Computed values

Cu (space group Fm-3m), pair of substitutional Ni and Cl atoms on the Cu sublattice, 108-site supercell, 2.24 Å apart, on lattice sites 2.53 Å apart, sharing 4 host neighbours by PBEsol on rescaled r2SCAN geometries (remark: the same calculation in r2SCAN missed its lab check on indium's pairs in Cu and Ag) => binding energy (positive if they attract) 0.027 eV
atomic N (one atom) on free-standing graphene with a single-ring hexavacancy lined by 6 O atoms in place of its rim carbons by r2SCAN+rVV10 (remark: barely checked against measurements) => binding energy (at its deepest site, against the free atom, positive if bound) 3.00 eV
Rh (space group Fm-3m), pair of carbon and hydrogen interstitials, 108-site supercell, 2.77 Å apart, sharing 2 host neighbours, C beside 6 Rh, H beside 6 Rh by DFT-r2SCAN (remark: not checked against measurements) => binding energy (positive if they attract) -0.021 eV
one lead atom on an unsupported 1T-phase TiS2 monolayer with one sulfur vacancy on the upper side by r2SCAN+rVV10 (remark: this method missed its lab check) => binding energy (at its deepest site, against the free atom, positive if bound) 3.15 eV, energy relative to the free atom (at the transition state for passing through) 0.67 eV, energy relative to bulk Pb (at its deepest site) -0.05 eV, energy relative to bulk Pb (at the transition state for passing through) 3.77 eV, energy relative to an adatom on the pristine sheet (at its deepest site) 0.13 eV, energy relative to an adatom on the pristine sheet (at the transition state for passing through) 3.96 eV
one Pb atom on free-standing monolayer h-BN with a six-atom hole (one ring) by r2SCAN+rVV10 (remark: this method missed its lab check) => binding energy (at its deepest site, against the free atom, positive if bound) 5.11 eV, energy relative to the free atom (at the transition state for passing through) -5.08 eV, energy relative to bulk Pb (at its deepest site) -2.01 eV, energy relative to bulk Pb (at the transition state for passing through) -1.98 eV, energy relative to an adatom on the pristine sheet (at its deepest site) -4.58 eV, energy relative to an adatom on the pristine sheet (at the transition state for passing through) -4.55 eV
Mo (space group Im-3m), C-F pair, with C interstitial and F substituting off-center for Mo,, 108-site supercell by PBEsol on rescaled r2SCAN geometries (remark: not checked against measurements; may include binding to the vacancy beside F; the interaction reaches far, so further shells and periodic images may matter) => binding energy (of the most stable configuration found, positive if they attract) 1.536 eV
Br-graphene system (single atom, defect-free sheet, no substrate) by rev-vdW-DF2 on r2SCAN+rVV10 geometries (remark: barely checked against measurements; may not be converged) => binding energy (at its deepest site, against the free atom, positive if bound) 0.86 eV, energy relative to ½ Br2 (at its deepest site) 0.37 eV
isolated Ru atom on a suspended pristine 1T-PtS2 monolayer by RPBE on r2SCAN+rVV10 geometries (remark: the same calculation in r2SCAN+rVV10 missed its lab check; may not be converged; at its deepest site the atom has taken the place of one Pt, which it pushed off) => binding energy (at its deepest site, against the free atom, positive if bound) 3.60 eV
single Cl atom on free-standing single-layer 1H-MoS2 with a monovacancy in the upper S plane by HSE06-D3(BJ) on r2SCAN+rVV10 geometries (remark: barely checked against measurements) => binding energy (at its deepest site, against the free atom, positive if bound) 3.55 eV, energy relative to ½ Cl2 (at its deepest site) -2.24 eV, energy relative to an adatom on the pristine sheet (at its deepest site) -2.76 eV
Ru (space group P63/mmc), Mn-Mn pair (Mn on Ru's site), 96-site supercell, 3.78 Å apart, on lattice sites 3.79 Å apart, sharing 4 host neighbours, parallel moments by DFT-r2SCAN (remark: this method missed its lab check on indium's pairs in Cu and Ag; the functionals find different magnetic states; this functional magnetizes the host in some of these cells, perhaps spuriously) => binding energy (positive if they attract) 0.025 eV
one Fe atom on a free-standing 1H-MoSe2 sheet with a MoSe3 vacancy complex cut from the top side, three Se neighbours of the missing Mo being absent by rev-vdW-DF2 on r2SCAN+rVV10 geometries (remark: the same calculation in r2SCAN+rVV10 missed its lab check) => binding energy (at its deepest site, against the free atom, positive if bound) 5.26 eV, energy relative to the free atom (at the transition state for passing through) -4.95 eV, energy relative to an adatom on the pristine sheet (at its deepest site) -3.40 eV, energy relative to an adatom on the pristine sheet (at the transition state for passing through) -3.10 eV
one Zr atom on a free-standing 1H-WS2 sheet with an O impurity on one S site of the upper surface by r2SCAN+rVV10 (remark: this method missed its lab check; a lower state that displaces an atom of the sheet isn't counted) => binding energy (at its deepest site, against the free atom, positive if bound) 3.34 eV, energy relative to bulk Zr (at its deepest site) 2.62 eV, energy relative to an adatom on the pristine sheet (at its deepest site) -1.12 eV